First-principles data

| Crystal | Symmetry | Functional | Remark | Result |
|---|---|---|---|---|
| CoNi3 | I4/mmm | EAM (force field) | - | shear modulus (VRH average) 79.60 GPa; E_Hill 208.1 GPa; single-crystal elastic constant C11 238.1 GPa; single-crystal elastic constant C12 150.8 GPa; single-crystal elastic constant C13 150.3 GPa; single-crystal elastic constant C33 237.3 GPa |
| Li2Ni3Si | R-3m | PET-OMat-S (machine-learned potential) | - | shear modulus (VRH average) 59.02 GPa; E_Hill 150.8 GPa; single-crystal elastic constant C11 191.7 GPa; single-crystal elastic constant C12 66.61 GPa; single-crystal elastic constant C13 72.45 GPa; single-crystal elastic constant C33 210.2 GPa |
| B3AlP2Sb2 | P3m1 | MACE-MPA-0 (machine-learned potential) | doubtful: it relaxed to a cell whose proportions differ from the given one's by over 8% | shear modulus (VRH average) 36.28 GPa; E_Hill 97.11 GPa; single-crystal elastic constant C11 149.3 GPa; single-crystal elastic constant C12 69.89 GPa; single-crystal elastic constant C13 73.22 GPa; single-crystal elastic constant C33 171.7 GPa |
| ordered Si0.5Ge0.5N | Pmn2_1 | PET-OMat-S (machine-learned potential) | - | shear modulus (VRH average) 69.60 GPa; E_Hill 171.4 GPa; maximum phonon frequency at Γ (simulation cell) 934.0 1/cm; ΔE_mix vs. Pnnm SiN and Pnnm GeN -11.13 meV/atom; Poisson's ratio (Voigt–Reuss–Hill average) 0.232; longitudinal wave speed c_L in a polycrystal 7.197 km s⁻¹ |
| HfZr3CN3 | Pmm2 | GGA-PBEsol | - | shear modulus (VRH average) 172.6 GPa; E_Hill 425.1 GPa; Poisson's ratio (Voigt–Reuss–Hill average) 0.232; longitudinal wave speed c_L in a polycrystal 7.490 km s⁻¹; speed of sound (shear waves, polycrystal) 4.426 km s⁻¹; θ_D from the mean sound velocity 638.9 K |
| Ga2SeTe2 | Imm2 | GGA-PBEsol | - | shear modulus (VRH average) 17.60 GPa; E_Hill 43.42 GPa; Poisson's ratio (Voigt–Reuss–Hill average) 0.234; longitudinal wave speed c_L in a polycrystal 3.048 km s⁻¹; speed of sound (shear waves, polycrystal) 1.797 km s⁻¹ |
| BaSrPt2Ga2Sn4 | Amm2 | PET-OMat-S (machine-learned potential) | - | shear modulus (VRH average) 25.07 GPa; E_Hill 65.94 GPa; maximum phonon frequency at Γ (simulation cell) 188.4 1/cm; ΔE_mix vs. I4mm BaPtGaSn2 and I4mm SrPtGaSn2 1.256 meV/atom; Poisson's ratio (Voigt–Reuss–Hill average) 0.315; longitudinal wave speed c_L in a polycrystal 3.402 km s⁻¹ |
| Ba6MoWO12 | R-3 | PET-OMat-S (machine-learned potential) | - | shear modulus (VRH average) 24.88 GPa; E_Hill 67.60 GPa; single-crystal elastic constant C11 122.8 GPa; single-crystal elastic constant C12 59.23 GPa; single-crystal elastic constant C13 61.60 GPa; single-crystal elastic constant C33 108.1 GPa |
| MnFeAuAl3 | I4/mmm | PET-OMat-S (machine-learned potential) | doubtful: it relaxed to a cell whose proportions differ from the given one's by over 8% | shear modulus (VRH average) 45.24 GPa; E_Hill 121.6 GPa; single-crystal elastic constant C11 232.3 GPa; single-crystal elastic constant C12 101.4 GPa; single-crystal elastic constant C13 108.8 GPa; single-crystal elastic constant C33 126.3 GPa |
| Ca3NF3 | Pm-3m | PET-MAD-S 1.6 (machine-learned potential) | - | shear modulus (VRH average) 58.46 GPa; E_Hill 141.8 GPa; single-crystal elastic constant C11 184.4 GPa; single-crystal elastic constant C12 31.13 GPa; single-crystal elastic constant C44 48.71 GPa; Poisson's ratio (Voigt–Reuss–Hill average) 0.213 |
| CsRbS | P6_3/mmc | GGA-PBEsol | - | shear modulus (VRH average) 10.51 GPa; E_Hill 26.51 GPa; single-crystal elastic constant C11 40.47 GPa; single-crystal elastic constant C12 23.21 GPa; single-crystal elastic constant C13 9.81 GPa |
| BaAs | P-62m | PET-OMat-S (machine-learned potential) | - | shear modulus (VRH average) 15.55 GPa; E_Hill 39.93 GPa; single-crystal elastic constant C11 50.15 GPa; single-crystal elastic constant C12 24.10 GPa; single-crystal elastic constant C13 19.66 GPa; single-crystal elastic constant C33 50.22 GPa |
| Mg4ZrSnO8 | P2/m | SOGGA | - | shear modulus (VRH average) 81.69 GPa; E_Hill 205.6 GPa; maximum phonon frequency at Γ (simulation cell) 702.1 1/cm; ΔE_mix vs. Pbam Mg2ZrO4 and Pbam Mg2SnO4 0.251 meV/atom; Poisson's ratio (Voigt–Reuss–Hill average) 0.258; longitudinal wave speed c_L in a polycrystal 7.384 km s⁻¹ |
| Sc3GaN4 | Pmmm | PET-OMAD-S (machine-learned potential) | - | shear modulus (VRH average) 140.5 GPa; E_Hill 341.7 GPa; Poisson's ratio (Voigt–Reuss–Hill average) 0.216; longitudinal wave speed c_L in a polycrystal 8.779 km s⁻¹; speed of sound (shear waves, polycrystal) 5.285 km s⁻¹; θ_D from the mean sound velocity 788.4 K |
| BeAg2PbSe4 | I-4 | GGA-PBEsol | - | shear modulus (VRH average) 16.08 GPa; E_Hill 44.08 GPa; single-crystal elastic constant C11 71.37 GPa; single-crystal elastic constant C12 52.78 GPa; single-crystal elastic constant C13 48.90 GPa; single-crystal elastic constant C33 66.91 GPa |
| Hg5SSe2Te2 | R3m | GGA-PBEsol | - | shear modulus (VRH average) 13.57 GPa; E_Hill 37.16 GPa; single-crystal elastic constant C11 69.82 GPa; single-crystal elastic constant C12 37.75 GPa; single-crystal elastic constant C13 33.45 GPa; single-crystal elastic constant C33 78.28 GPa |
| NaAlP2Se3S3 | P1 | vdW-DF2 | - | shear modulus (VRH average) 12.33 GPa; E_Hill 31.54 GPa; maximum phonon frequency at Γ (simulation cell) 477.1 1/cm; Poisson's ratio (Voigt–Reuss–Hill average) 0.279 |
| Ru2GeO | R3m | MACE-MPA-0 (machine-learned potential) | doubtful: the cell is unstable against strain in DFT | shear modulus (VRH average) 37.43 GPa; E_Hill 106.1 GPa; single-crystal elastic constant C11 302.9 GPa; single-crystal elastic constant C12 158.8 GPa; single-crystal elastic constant C13 140.9 GPa; single-crystal elastic constant C33 447.1 GPa |
| Ag2PbSiS2Se2 | Fmm2 | PET-OMAD-S (machine-learned potential) | - | shear modulus (VRH average) 14.14 GPa; E_Hill 38.74 GPa; Poisson's ratio (Voigt–Reuss–Hill average) 0.370; longitudinal wave speed c_L in a polycrystal 3.433 km s⁻¹; speed of sound (shear waves, polycrystal) 1.560 km s⁻¹; θ_D from the mean sound velocity 181.4 K |
| YInS3 | Pnma | GGA-PBEsol | - | shear modulus (VRH average) 15.69 GPa; E_Hill 43.83 GPa; Poisson's ratio (Voigt–Reuss–Hill average) 0.397; longitudinal wave speed c_L in a polycrystal 4.437 km s⁻¹; speed of sound (shear waves, polycrystal) 1.837 km s⁻¹ |
| ordered Zr0.75Hf0.25Al2 | P3m1 | MACE-MPA-0 (machine-learned potential) | - | shear modulus (VRH average) 82.70 GPa; E_Hill 207.3 GPa; single-crystal elastic constant C11 257.5 GPa; single-crystal elastic constant C12 82.27 GPa; single-crystal elastic constant C13 84.34 GPa; single-crystal elastic constant C33 242.6 GPa |
| CdHg2SeTe2 | P3m1 | GGA-PBEsol | - | shear modulus (VRH average) 13.75 GPa; E_Hill 37.35 GPa; single-crystal elastic constant C11 66.71 GPa; single-crystal elastic constant C12 34.54 GPa; single-crystal elastic constant C13 30.40 GPa; single-crystal elastic constant C33 71.70 GPa |
| NaRhTe2 | R3m | GGA-PBEsol | - | shear modulus (VRH average) 16.52 GPa; E_Hill 44.24 GPa; single-crystal elastic constant C11 99.13 GPa; single-crystal elastic constant C12 35.89 GPa; single-crystal elastic constant C13 28.90 GPa; single-crystal elastic constant C33 51.05 GPa |
| Ba3OS2 | P-3m1 | SevenNet-0 (machine-learned potential) | - | shear modulus (VRH average) 20.76 GPa; E_Hill 54.69 GPa; single-crystal elastic constant C11 72.49 GPa; single-crystal elastic constant C12 41.96 GPa; single-crystal elastic constant C13 36.58 GPa; single-crystal elastic constant C33 74.24 GPa |